Simulation summary

When adsorbed TiBr on N/Ti-terminated TiN(100) is calculated with rev-vdW-DF2, the shortest interfacial Ti–N bond, adsorbate Ti to surface N is 1.86 Å, the shortest Ti_ads–Ti_surf distance is 2.89 Å, the shortest interfacial Br–Ti bond, adsorbate Br to surface Ti is 2.89 Å and the adsorbate Ti–Br bond length is 2.48 Å.